Calculated properties

r2SCAN meta-GGA gives Ga4Rh2Co (R-3m, no. 166) a per-atom electron population of the occupied Ga(4p) states of 2.1 and a DOS-weighted average of E − EF over occupied Ga 4p states of -4.03 eV.
r2SCAN meta-GGA predicts that Au3Pd4V2 (C2/m, no. 12) has a Drude plasma frequency of 2.95 eV, an rms Fermi velocity ⟨v_F²⟩^(1/2) of 2.86 ×10⁵ m/s, a ρ0λ product of 18.0 ×10⁻¹⁶ Ω m², a minimum plasma energy ħω_p of 2.09 eV, a maximum plasma frequency of 3.48 eV and a figure of merit ρλ along the optimal transport axis of 14.2 ×10⁻¹⁶ Ω m².
r2SCAN meta-GGA gives Zn4IrTi5 (P4/mmm, no. 123) a DOS(EF) of 0.57 per eV per atom.
r2SCAN+SOC gives ZrInLiBr6 (P-31c, no. 163) a spin splitting of the valence band of 0.00 meV, a VB spin-splitting coefficient α of 0.00 eV Å, a conduction-electron spin splitting of 0.00 meV and a k-linear conduction-band spin-splitting coefficient of 0.00 eV Å.
r2SCAN meta-GGA gives V4AuGaC2 (P-6m2) a ΔEf of -0.52 eV/atom.
r2SCAN meta-GGA predicts that MnCs3H6 (Fm-3m, no. 225) has a volume-normalised absorption cross-section of a small spherical particle in water over 400–700 nm of 2.8 μm²/μm³ and a volume-normalised absorption cross-section of a small spherical particle in water over 700–1350 nm of 6.7 μm²/μm³.
r2SCAN meta-GGA gives Zr4C2P (Cmcm, no. 63) a compression modulus of 176 GPa.
r2SCAN meta-GGA predicts that Zn4PdRh (C2/m, no. 12) has an imaginary part of the interband dielectric function at 0.5 eV of 40, an imaginary part of the interband dielectric function at 0.75 eV of 24, an imaginary part of the interband dielectric function at 1 eV of 22, an imaginary part of the interband dielectric function at 1.25 eV of 17, an imaginary part of the interband dielectric function at 1.5 eV of 14 and an imaginary part of the interband dielectric function at 2 eV of 13.
r2SCAN meta-GGA predicts that ZnAuCu14 (Amm2, no. 38) has a minimum Cu–Cu interatomic distance of 2.50 Å, a shortest Cu–Zn distance of 2.56 Å and a shortest Cu–Au distance of 2.57 Å.
r2SCAN+rVV10 gives Bi2In2Sr (Cmcm, no. 63) a worst-axis ρ0λ of 126 ×10⁻¹⁶ Ω m².
r2SCAN+rVV10 predicts that NpIn2KCl6 (R3, no. 146) has an electron effective mass for density of states calculations of 17 m₀, a CB effective density of states at 300 K of 1.8e+21 per cm³, an energy separation to the next conduction band of the same spin of 0.09 eV, an energy of the opposite-spin conduction band minimum above the CBM of 0.52 eV, a mdh* of 17 m₀ and a Nv at 300 K of 1.8e+21 per cm³.
r2SCAN meta-GGA gives C11b Al2Fe a bulk/shear modulus ratio of 1.05, a longitudinal acoustic velocity of 7.72 km/s, a shear wave velocity of 5.00 km/s, a mean sound speed of 5.49 km/s, a Debye temperature of 702 K and a minimal lattice thermal conductivity (k_min) of 1.8 W/(m K).
r2SCAN+rVV10 predicts that Se2Br (C2/m, no. 12) has a hole effective mass along c of 0.25 m₀, a hole mass along the b-axis of 1.4 m₀ and a mh* normal to the bc plane of 1.5 m₀.
r2SCAN+U predicts that MnSO4 (Pnma) has an energy separation to the next valence band of the same spin of 0.09 eV.
r2SCAN+rVV10 predicts that orthorhombic V2O5 (Pmmn, no. 59) has a bulk/shear modulus ratio of 1.99, a longitudinal acoustic velocity of 6.14 km/s, a shear wave velocity of 3.37 km/s, a mean sound speed of 3.76 km/s, a Debye temperature of 484 K and a minimal lattice thermal conductivity (k_min) of 1.3 W/(m K).
r2SCAN meta-GGA predicts that MnCo8S8 (Fm-3m, no. 225) has an avg. Bader charge (Co) of 0.57 e, an avg. Bader charge (Mn) of 1.22 e and an avg. Bader charge (S) of -0.73 e.